Task: estimate the r2SCAN meta-GGA result for Y5Ir2O12 [C2/m] (remark: without LO-TO splitting).
Answer: highest phonon wavenumber at q = 0 (without LO–TO splitting) 717 1/cm

Q: What does r2SCAN meta-GGA give for TbSeO₃Cl [Pnma]?
A: The vibrational frequency with the highest IR intensity is 652 1/cm, the intensity of the strongest infrared line is 1027 km/mol, the total infrared intensity is 3560 km/mol and the highest longitudinal-optic (LO) polar mode frequency is 908 1/cm.

Q: What does r2SCAN meta-GGA give for SnSi(PO4)2 [C2/m]?
A: The average volume per atom is 12 Å³ per atom.

Task: estimate the r2SCAN meta-GGA result for Sc3GaO [Pm-3m].
Answer: vibrational free energy at 50 K 45 meV per atom, vibrational free energy at 100 K 42 meV per atom, vibrational free energy at 200 K 29 meV per atom, vibrational free energy at 298 K 6 meV per atom, vibrational free energy at 600 K -104 meV per atom and vibrational free energy at 1000 K -309 meV per atom

Task: estimate the r2SCAN meta-GGA result for Y2ScSbO7 [Imma] (remark: without LO-TO splitting).
Answer: highest phonon wavenumber at q = 0 (without LO–TO splitting) 812 1/cm

Q: What does HSE06 + SOC give for Hg₂AgBS₄ [Pmn2₁]?
A: The Sa (undoped, 900 K) is -738 μV K⁻¹, the Seebeck tensor component Sbb at 900 K without doping is -660 μV K⁻¹ and the Sc (undoped, 900 K) is -761 μV K⁻¹.

Q: What does HSE06 + SOC give for electron transport in IrP₃O₉ [P1̄]?
A: The Seebeck coefficient S at T = 600 K and doping concentration 1e+18 cm⁻³ is -719 μV K⁻¹, the Seebeck coefficient S at T = 600 K and doping concentration 1e+19 cm⁻³ is -521 μV K⁻¹, the Seebeck coefficient S at T = 600 K and doping concentration 1e+20 cm⁻³ is -324 μV K⁻¹ and the Seebeck coefficient S at T = 600 K and doping concentration 1e+21 cm⁻³ is -137 μV K⁻¹.

Q: What does r2SCAN meta-GGA give for ZrBaNaF₇ [Pnma] (at T = 300 K)?
A: The phonon thermal conductivity along the a axis is 1.2 W m-1 K-1, the b-direction phonon thermal conductivity kph is 1.8 W m-1 K-1 and the phonon thermal conductivity parallel to c is 0.94 W m-1 K-1.

Q: What does HSE06 + SOC give for hole carriers in rock-salt CsBr?
A: The Seebeck coefficient S at T = 900 K and doping concentration 1e+18 cm⁻³ is 862 μV K⁻¹, the Seebeck coefficient S at T = 900 K and doping concentration 1e+19 cm⁻³ is 664 μV K⁻¹, the Seebeck coefficient S at T = 900 K and doping concentration 1e+20 cm⁻³ is 465 μV K⁻¹ and the Seebeck coefficient S at T = 900 K and doping concentration 1e+21 cm⁻³ is 268 μV K⁻¹.

Q: What does r2SCAN meta-GGA give for AuOCl [R3̄] (at T = 600 K)?
A: The cubic anharmonicity of the forces at classical thermal amplitudes as a percentage of the harmonic term is 22, the 4ph percentage of the scattering rate of heat-carrying modes is 19 and the percentage contribution of tunneling to thermal conductivity is 12.

Task: estimate the r²SCAN+rVV10 result for PbAgNaBr₄ [Imma].
Answer: average frequency weighted by the Na partial VDOS 151 1/cm, average frequency weighted by the Ag partial VDOS 66 1/cm, average frequency weighted by the Pb partial VDOS 61 1/cm and average frequency weighted by the Br partial VDOS 90 1/cm

Task: estimate the r2SCAN meta-GGA result for monoclinic WO3 [P21/c] (at 600 K).
Answer: median mean free path of heat-carrying phonons 5.4 nm, median group velocity of heat-carrying phonons 2.8 km/s and median lifetime of the phonons responsible for heat conduction 1.7 ps

Q: What does HSE06 + SOC give for hole carriers in La₃NS₃ [Pnma]?
A: The Seebeck coefficient S at T = 600 K and doping concentration 1e+18 cm⁻³ is 724 μV K⁻¹, the Seebeck coefficient S at T = 600 K and doping concentration 1e+19 cm⁻³ is 526 μV K⁻¹, the Seebeck coefficient S at T = 600 K and doping concentration 1e+20 cm⁻³ is 328 μV K⁻¹ and the Seebeck coefficient S at T = 600 K and doping concentration 1e+21 cm⁻³ is 139 μV K⁻¹.

Q: What does r2SCAN meta-GGA give for V3Te4 [C2/m]?
A: The DOS at EF with SOC is 0.60 per eV per atom.

Task: estimate the DFT (PBEsol) result for AlCo₈ [I4/mmm].
Answer: resistivity ρa at T = 300 K 4.3 μΩ cm and ρc(300 K) 4.2 μΩ cm

Task: estimate the r²SCAN+rVV10 result for C₆H₁₂MnN₈O₂ [C2/c].
Answer: average frequency weighted by the Mn partial VDOS 177 1/cm, average frequency weighted by the C partial VDOS 834 1/cm, average frequency weighted by the O partial VDOS 392 1/cm, average frequency weighted by the N partial VDOS 651 1/cm and average frequency weighted by the H partial VDOS 1633 1/cm

Q: What does r2SCAN meta-GGA give for Rh₂LaB₂C [I4/mmm]?
A: The energy below which phonons contribute half of the electrical resistivity at 77 K is 13 meV.

Q: What does r2SCAN meta-GGA give for olivine ZnLi₂Br₄?
A: The square root of the a-axis mean-square displacement of Br at 298 K is 0.150 Å, the root mean square displacement (RMSD) of Br along the crystallographic b axis at 298 K is 0.151 Å and the root-mean-square displacement of bromine along the c axis at 298 K is 0.136 Å.

Task: estimate the r2SCAN meta-GGA result for MgSbF₆ [R3̄].
Answer: rms atomic displacement of magnesium per Cartesian direction at 0 K 0.053 Å, rms atomic displacement of antimony per Cartesian direction at 0 K 0.037 Å and rms atomic displacement of fluorine per Cartesian direction at 0 K 0.072 Å

Task: estimate the r²SCAN+rVV10 and r²SCAN result for defect chalcopyrite HgGa2Se4 [I-4] (remark: signs depend on the cell's orientation).
Answer: d14 coefficient 8.4 pC/N, d15 coefficient -4.2 pC/N, d31 coefficient -1.4 pC/N and d36 coefficient 8.4 pC/N

Q: What does r²SCAN + SOC give for electron transport in BiCa₄NTe [Cmcm] (remark: The undoped crystal's own electrons and holes change the coefficient by 10 μV/K or more up to 10¹⁸ per cm³ at 900 K, and the second set's often at heavier doping and lower temperature too. Those values hang on the gap, and on giving electrons and holes the same relaxation time. r2SCAN usually makes a gap too narrow. HSE06 gives these bands a gap of 0.87 eV)?
A: The Seebeck coefficient S at T = 600 K and doping concentration 1e+18 cm⁻³ is -458 μV K⁻¹, the Seebeck coefficient S at T = 600 K and doping concentration 1e+19 cm⁻³ is -268 μV K⁻¹ and the Seebeck coefficient S at T = 600 K and doping concentration 1e+20 cm⁻³ is -107 μV K⁻¹.

Task: estimate the r2SCAN meta-GGA result for wurtzite BAs [P6₃mc] (at T = 300 K).
Answer: lattice thermal conductivity 1100 W m-1 K-1, isotopically pure κph 1200 W m-1 K-1, lattice thermal conductivity κL for 100 nm grains 100 W m-1 K-1, phonon thermal diffusivity Dph 520 mm²/s, ρc_v 2.08 MJ/(m³ K) and heat-capacity-weighted relative anharmonic linewidth (% of phonon frequency) 0.027
As measured, BAs (zincblende, F-43m) has a thermal conductivity of 1180 W/(m K) (single crystal, 298 K, isotopically pure 11B, highest of many spots, time-domain thermoreflectance).

Q: What does r2SCAN meta-GGA give for Sr3Al3NbSi2O14 [P321]?
A: The highest longitudinal-optic (LO) polar mode frequency is 1049 1/cm.

Q: What does r2SCAN meta-GGA give for GaCaF₅ [C2/c]?
A: The high-frequency edge of the phonon DOS is 681 1/cm, the highest long-wavelength LO phonon frequency ωLO is 681 1/cm, the mean phonon frequency is 280 1/cm, the Debye characteristic temperature from the first moment of the phonon spectrum is 538 K, the max. phononic bandgap width is 12 1/cm and the zero-point energy (ZPE) is 52.2 meV per atom.

Task: estimate the r2SCAN meta-GGA result for Pt₂BaS₃ [P4₁2₁2].
Answer: high-frequency edge of the phonon DOS 446 1/cm, mean phonon frequency 200 1/cm, Debye characteristic temperature from the first moment of the phonon spectrum 383 K, max. phononic bandgap width 118 1/cm, zero-point energy (ZPE) 37.2 meV per atom and cV(298 K) 0.216 kJ/(kg K)

Q: What does r²SCAN+U give for MnP₂O₈ [C2/c] (at T = 600 K)?
A: The phonon thermal conductivity along the a axis is 6.0 W m-1 K-1, the b-direction phonon thermal conductivity kph is 3.8 W m-1 K-1 and the phonon thermal conductivity parallel to c is 2.9 W m-1 K-1.

Q: What does r2SCAN meta-GGA give for IrSrTeO₆ [P3̄1c]?
A: The average on-site IFC (Sr) is 96 N/m, the average on-site IFC (Ir) is 655 N/m, the average on-site IFC (Te) is 637 N/m and the average on-site IFC (O) is 225 N/m.

Q: What does r2SCAN meta-GGA give for WTaRbO₆ [Ima2]?
A: The vibrational free energy at 50 K is 64 meV per atom, the vibrational free energy at 100 K is 61 meV per atom, the vibrational free energy at 200 K is 47 meV per atom, the vibrational free energy at 298 K is 26 meV per atom, the vibrational free energy at 600 K is -75 meV per atom and the vibrational free energy at 1000 K is -264 meV per atom.

Task: estimate the HSE06 + SOC result for electrons in Na3PaF8 [I4/mmm] (remark: The electrons are so heavy that they may hop rather than move in bands, which the calculation assumes).
Answer: Seebeck coefficient S at T = 900 K and doping concentration 1e+18 cm⁻³ -872 μV K⁻¹, Seebeck coefficient S at T = 900 K and doping concentration 1e+19 cm⁻³ -673 μV K⁻¹, Seebeck coefficient S at T = 900 K and doping concentration 1e+20 cm⁻³ -475 μV K⁻¹ and Seebeck coefficient S at T = 900 K and doping concentration 1e+21 cm⁻³ -274 μV K⁻¹

Q: What does r²SCAN + SOC give for tetragonal AuCsBr₃ perovskite [I4/mmm] (remark: The undoped crystal's own electrons and holes change the coefficient by 10 μV/K or more up to 10¹⁹ per cm³ at 600 K and up to 10¹⁹ at 900 K, and the second set's often at heavier doping and lower temperature too. Those values hang on the gap, and on giving electrons and holes the same relaxation time. r2SCAN usually makes a gap too narrow. HSE06 gives these bands a gap of 0.72 eV)?
A: The intrinsic a-axis conductivity normalised by the relaxation time τ at 300 K is 0.0047 ×10¹⁸ per Ω m s, the intrinsic a-axis conductivity normalised by the relaxation time τ at 600 K is 0.54 ×10¹⁸ per Ω m s, the intrinsic a-axis conductivity normalised by the relaxation time τ at 900 K is 3.1 ×10¹⁸ per Ω m s, the relaxation-time-normalized electrical conductivity of the undoped crystal parallel to the c axis at 300 K is 0.00026 ×10¹⁸ per Ω m s, the relaxation-time-normalized electrical conductivity of the undoped crystal parallel to the c axis at 600 K is 0.031 ×10¹⁸ per Ω m s and the relaxation-time-normalized electrical conductivity of the undoped crystal parallel to the c axis at 900 K is 0.18 ×10¹⁸ per Ω m s.

Q: What does r2SCAN meta-GGA give for CaAsF₇ [P1̄]?
A: The vibrational frequency with the highest IR intensity is 655 1/cm, the intensity of the strongest infrared line is 370 km/mol, the total infrared intensity is 2162 km/mol and the highest longitudinal-optic (LO) polar mode frequency is 784 1/cm.

Task: estimate the PBEsol+U result for NbHfO₄ [I4₁md] (remark: without LO-TO splitting).
Answer: highest phonon wavenumber at q = 0 (without LO–TO splitting) 786 1/cm